First-principles data

Q: What does PBE0-D3(BJ) on r²SCAN+rVV10 geometries give for non-crystalline TiSi₂O₆ (over an ensemble of 5 cells of 108 atoms) (remark: a learned potential made the glass)?
A: The calculated median Γ–Γ gap including band-tail levels is 5.78 eV.

Q: What does PBE0-D3(BJ) on r²SCAN+rVV10 geometries give for a-SiC:H with 42 at.% H (modeled as Si₄₀C₄₄H₆₀) (over an ensemble of 5 cells of 144 atoms) (remark: the glass is a bond-switching model)?
A: The calculated median Γ–Γ gap including band-tail levels is 4.47 eV.